Task: estimate the r2SCAN meta-GGA result for the V-Cr-Fe compound V4CrFe (P4/mmm, #123).
Answer: elastic constant C12 59.7 GPa and elastic constant C44 58.8 GPa

Task: estimate the r2SCAN meta-GGA result for Sr2Pt3Si5 (strontium platinum silicide) (Ibam, #72).
Answer: elastic constant C55 37.5 GPa

Q: What does r2SCAN meta-GGA give for Pd6In2B (palladium indium boride) (P4/mmm, #123)?
A: The elastic constant C44 is 45.4 GPa and the elastic constant C66 is 13.2 GPa.

Q: What does r2SCAN meta-GGA give for Y3Ag4Sn2Si2 (Immm)?
A: The elastic constant C44 is 16.6 GPa.

Q: What does r2SCAN meta-GGA give for CoGe4 (cobalt germanide) (I4/mmm, #139)?
A: The elastic constant C12 is 69.0 GPa, the elastic constant C13 is 43.6 GPa and the elastic constant C66 is 42.0 GPa.

Q: What does r2SCAN meta-GGA give for MgZn5Ga8 (I-4)?
A: The elastic constant C44 is 35.3 GPa.

Q: What does r2SCAN meta-GGA give for the Mg-Ag-Au compound Mg8Ag2Au (C2/m, #12)?
A: The elastic constant C55 is 17.8 GPa and the elastic constant C35 is 6.2 GPa.

Task: estimate the r2SCAN meta-GGA result for the La-Ni-Cu-Sn compound LaNiCuSn2 (P4/nmm, #129).
Answer: elastic constant C44 23.5 GPa

Task: estimate the r2SCAN meta-GGA result for V2MnCoIr2Al2 (P-4m2, #115).
Answer: elastic constant C33 238 GPa

Q: What does r2SCAN meta-GGA give for La2Pd4Sn3Si (lanthanum palladium tin silicide) (P-4m2, #115)?
A: The elastic constant C44 is 8.7 GPa.

Q: What does r2SCAN meta-GGA give for V2Te3 (P-1)?
A: The elastic constant C46 is 2.9 GPa.

Q: What does r2SCAN meta-GGA give for the Y-Mn-Ni compound YMn3Ni2 (Amm2, #38)?
A: The elastic constant C44 is 52.8 GPa, the elastic constant C55 is 62.6 GPa and the elastic constant C66 is 66.8 GPa.

Q: What does r2SCAN meta-GGA give for TaVSb4 (Cm)?
A: The elastic constant C13 is 28.3 GPa.